Computed values

ωB97M-V//r2SCAN+rVV10 gives the reaction Ni(hfac)2* → Ni vacancy + Ni(hfac)2(g) at a top Ni atom (originally bonded to 5 F) on NiF2(110) (1.20 nm² cell) (remark: not checked against measurements; a structure isn't fully relaxed; another spin state is close in energy; crowded by its periodic images) an energy to desorb the etch product of 4.51 eV.
ωB97M-V//r2SCAN+rVV10 predicts that the reaction Hf(NH3)2* + 4 F* → Hf vacancy + HfF4(NH3)2(g) at a top Hf atom (originally bonded to 6 F; already out on the surface, 6.3 Å from its lattice site) on m-HfO2(-111) fluorinated to 18.3 F per nm² (rebuilt surface, 1.31 nm² simulation cell) (remark: not checked against measurements; the surface has many rebuilt forms, and lower ones may exist; the surface is metastable, as it has a lower form) has an energy to desorb the etch product of 3.69 eV.
r2SCAN+rVV10 predicts that the reaction ZrI2* + 2 F* → ZrF2I2(g) at the added Zr atom (originally bonded to 6 F) on β-ZrF4(100) with one additional formula unit of ZrF4 (1.54 nm² surface cell) (remark: not checked against measurements) has an energy to desorb the etch product of 1.89 eV.
r2SCAN+rVV10 predicts that the reaction Al(Me2amd)3* → Al vacancy + Al(Me2amd)3(g) (Me2amd = N,N'-dimethylacetamidinate) at a top Al atom (originally bonded to 3 F and 3 O) on α-Al2O3(0001) slab with a fluorinated surface holding 10.2 F per nm² (rebuilt surface, 1.37 nm² simulation cell) (remark: not checked against measurements; a state may be metastable; the surface has many rebuilt forms, and lower ones may exist) has an energy to desorb the etch product of 5.96 eV.